First-principles data

PtPdZn₄ (110) (space group C2/m), 13.4 Å thick; optB86b-vdW; density of states within about 0.2 eV of the Fermi energy 0.333 states/eV per atom
Sc₅Au₄In (space group P4/mmm); rMS-RPBEl; density of states within about 0.2 eV of the Fermi energy 0.635 states/eV per atom
Mn₂Zn₅, (001)-oriented slab, approximately 10 Å in thickness, {11-23}-oriented in the parent hexagonal frame, nickel in place of the outermost manganese; DFT-r2SCAN; density of states within about 0.2 eV of the Fermi energy 0.418 states/eV per atom; spin polarization around the Fermi energy -23.88 %; maximum atom-resolved spin moment 3.838 μB
ScTe3 (space group Cmcm), sheet, 2 layers; DFT-r2SCAN; density of states within about 0.2 eV of the Fermi energy 0.218 states/eV per atom